- zinc-blende GaAs (F-43m), Mo on Ga's site, charge -1, no free-carrier scattering, 1e20 defects/cm³: HSE06 (partly with r²SCAN force constants) + T-matrix and Boltzmann transport (remark: the same calculation in r2SCAN missed its lab check on dopants that give free carriers; the defect's scattering is probably a little low; the change in the bonds probably reaches beyond the atoms calculated; from a small supercell, whose images affect the defect strongly) mean defect-induced phonon scattering rate at 0.5 THz 0.012 ns⁻¹, mean defect-induced phonon scattering rate at 1 THz 0.19 ns⁻¹, mean defect-induced phonon scattering rate at 1.5 THz 1.2 ns⁻¹, mean defect-induced phonon scattering rate at 2 THz 14 ns⁻¹, mean defect-induced phonon scattering rate at 3 THz 17 ns⁻¹, mean defect-induced phonon scattering rate at 4 THz 3.5 ns⁻¹
- wurtzite BeO (P63mc, #186), point defect N_{O}, in the growth that favours it most, with chemical potentials relative to the elements of -1.03 eV for N and -4.62 eV for O: r²SCAN with HSE06 band edges (remark: an unsure finite-size correction; not checked against measurements) formation energy in the +5 charge state with the Fermi level at the valence band maximum 0.05 eV, formation energy in the +4 charge state with the Fermi level at the valence band maximum -0.12 eV, formation energy in the +3 charge state with the Fermi level at the valence band maximum -0.03 eV
- TiSi2 growth by thermal ALD from successive pulses of Ti(CH3)Cl3, SiH4 and H2 on a C54-TiSi2(111) substrate with Si termination, doses: 10 Pa for 2 s then 100 Pa for 10 s then 100 Pa for 10 s, with 5 s purges: a mean-field microkinetic model on rev-vdW-DF2 (worse than guessing on published processes) (remark: this model missed its lab check; the model has no sink for the precursor's carbon, so any that stays limits growth; saturation is unsure, as dense layers rebuild the surface; no growth of TiSi2, with solid SiC favoured; that may be false, as this functional puts deposition too far uphill; not yet steady) net Si growth per cycle at 100 °C 0.0052 atoms/nm², net Ti growth per cycle at 100 °C 0.00 atoms/nm²
- yttrium and niobium co-doped tetragonal-phase HfO2 (P42/nmc), at 3.12% and 3.12% of cation sites, respectively, stress-free, one quasi-random Hf30YNbO64 cell: HSE06 on r²SCAN+rVV10 geometries (remark: not checked against measurements) theoretical energy gap (counting any defect levels) 4.97 eV
- gaseous Cu(OH)(Me-amd), name: (N,N'-dimethylacetamidinato)(hydroxo)copper: ωB97M-V//ωB97X-D3(BJ) (remark: not checked against measurements; a ground state's spin is unsure) adiabatic IP 7.50 eV
- surface reaction NH(ads) → H(ads) + N(ads) on Al-terminated RuAl(100): rev-vdW-DF2 (remark: this method missed its lab check) reaction barrier measured from the adsorbed reactant 1.58 eV
- otherwise H-terminated 4H-SiC(0001) with bilayer steps, reaction C2H5* → H* + C2H4(g) (β-hydride elimination; the group's β H atom goes to the C atom that bore the alkyl) at two neighbouring atoms of a step's edge (C-C2H5 and C-H), 2.62 nm² cell: transition-state theory on ωB97M-V//r²SCAN+rVV10 (remark: not checked against measurements; a lower path may exist) log10 of the rate constant in s⁻¹ at 1100 °C 1.3, log10 of the rate constant in s⁻¹ at 1350 °C 3.4, log10 of the rate constant in s⁻¹ at 1600 °C 4.9
- the reaction Ir(cod)(Cp)* + O* → Ir(cod)* + cyclo[CH(O)CHCHCHCH]* on Ir(211), cod: 1,5-cyclooctadiene: harmonic transition-state theory on RPBE//rev-vdW-DF2 (remark: the path may rise further; a much lower path may exist; only an estimate, as no saddle converged) log10 of the forward rate constant in site⁻¹ s⁻¹ at 200 °C and unit coverages 2.2, log10 of the forward rate constant in site⁻¹ s⁻¹ at 300 °C and unit coverages 4.0, log10 of the forward rate constant in site⁻¹ s⁻¹ at 400 °C and unit coverages 5.2, log10 of the reverse reaction rate per site in s⁻¹ at unit coverages and 300 °C -16.5
- the gas-phase dissociative ionization e⁻ + InOI → InI⁺ + O + 2 e⁻: r²SCAN-D4//ωB97X-D3(BJ) (remark: not checked against measurements) minimum energy thermochemically required for the reaction at 0 K 11.25 eV
- beta-Si3N4, (O_{i} + C_{Si}) complex, charge -1, spin 1/2, about C1 symmetry, nucleus: N with 3 Si at 1.72 to 1.76 Å, 2.92 Å from the atom with the most spin: DD-PBE0 on HSE06 geometries (remark: this charge is never the stable one) a_iso(¹⁴N) 3.14 MHz, dipolar hyperfine coupling T of ¹⁴N (A∥ = A_iso + 2T) 2.84 MHz, ¹⁴N quadrupole coupling constant e²qQ/h -1.86 MHz, Voronoi spin population of the atom 0.047 electrons
- AlCl(NiPr2) + Cl⁺ + 2e⁻ channel in the electron ionization of gas-phase AlCl2(NiPr2): ωB97M-V//ωB97X-D3(BJ) (remark: not checked against measurements) minimum energy thermochemically required for the reaction at 0 K 18.19 eV
- methylated a-SiO2 representing SiOCH, with surface densities of 2.8 nm⁻² for Si-CH3 and 1.4 nm⁻² for OH, reaction [C4H12NSi]* + Ru(C6H6)(chd) → [C4H12NSi]Ru(C6H6)* + chd (Ru(C6H6)(chd) = (benzene)(1,3-cyclohexadiene)ruthenium) at a full inhibitor layer of bis(dimethylamino)dimethylsilane (bound by SiMe2(NMe2)2 + H* → SiC4H12N* + C2H7N; 0.7 per nm²), 1.45 nm² cell: HSE06-D3(BJ)//r²SCAN+rVV10 (remark: not checked against measurements; one patch of a glass that a learned potential made; the slab may have a lower form) reaction energy to the fully separated products, referenced to the separated reactants 2.14 eV
- Sb-substituted 3C-SiC (F-43m, 0.926% of the C sublattice, dopant concentration 4.5×10²⁰ cm⁻³), periodic array of neutral dopants, at the undoped r2SCAN lattice, no spin-orbit coupling: TASK on r²SCAN geometries (remark: not checked against measurements) Fermi-surface band velocity as a fraction of the undoped band's, corrected for folding by the dopant superlattice 1, Fermi-surface spectral weight of the unfolded band 79 %, Sb character of the band at the Fermi surface 2.7 %, projection of the pristine host band onto the atom the dopant replaces, at the Fermi surface 0.3 %
- amorphous HfO2 with 6.7 OH per 100 Å² of surface, reaction [C4H9S]* + MoCl5 → Cl* + [C4H9S]MoCl4 at a full inhibitor layer of butanethiol (bound by BuSH + OH* → C4H9S* + H2O; 3.3 per nm²), 1.19 nm² cell: HSE06-D3(BJ)//r²SCAN+rVV10 (remark: not checked against measurements; an unconfirmed saddle; one patch of a glass that a learned potential made) transition-state energy referenced to the reactants at infinite separation -1.31 eV, energy barrier with respect to the adsorbed state 0.42 eV
- unsupported (110) nanosheet comprising 8 cationic layers of orthorhombic Pca21-ZrO2, polar axis c, with 1 × (O replaced by 2 Cl) on each face per 37 Å² cell: r²SCAN+rVV10 (remark: not checked against measurements; the k-mesh can miss a band edge) electron affinity (EA) based on the bulk conduction band edge, averaged over the top and bottom surfaces 4.39 eV
- dissociative electron ionisation of an isolated InCl2(NH2) molecule into InCl(NH2)⁺, atomic chlorine and 2 outgoing electrons: PBE0-D3(BJ)//ωB97X-D3(BJ) (remark: not checked against measurements) minimum energy thermochemically required for the reaction at 0 K 11.21 eV